DFT results

Q: What does rev-vdW-DF2 give for atomic Cl adsorbed on bare Ni(111) (coverage 1.20 per nm²)?
A: The minimum Cl-Ni distance between adsorbate Cl and surface Ni is 2.27 angstrom.

Q: What does rev-vdW-DF2 give for GaCl3 adsorbed on bare NiSi(010), in the setting Pnma, whose b is the shortest axis (coverage 0.89 per nm², intact) (remark: may include a relaxation of the slab itself; partly dissociated, with a bond stretched by over 18%; the thin slab distorts; the surface is metastable, as it has a lower form; at best metastable, as a reacted form is lower in r2SCAN+rVV10)?
A: The minimum Cl-Ni distance between adsorbate Cl and surface Ni is 2.34 angstrom.